{"formula": "TeSe2", "case": "Ga substituting for Te in a sheet, 1 in 16", "xc": "r2SCAN+D3(BJ)-ATM", "substitution energy E_sub [eV]": -1.00}
{"formula": "tetragonal Au2RhSc", "sg": "P4/mmm, tetragonal", "case": "magnesium on the scandium site, 1/8 substitution", "xc": "DFT (PBEsol)", "substitution energy E_sub [eV]": 1.11}